Crystal & Space group & Functional & Result \\
\hline
Al$_{8}$Se$_{5}$S$_{3}$ & P3m1, no. 156 & PET-OMat-S+D3(BJ) (machine-learned potential) & elastic constant C$_{44}$ 8.53 GPa \\
Ru$_{2}$PdNiSi$_{2}$ & P-6m2, no. 187 & MACE-MPA-0 (machine-learned potential) & elastic constant C$_{44}$ 76.93 GPa; Voigt-Reuss-Hill Poisson ratio ν$_{VRH}$ 0.427 \\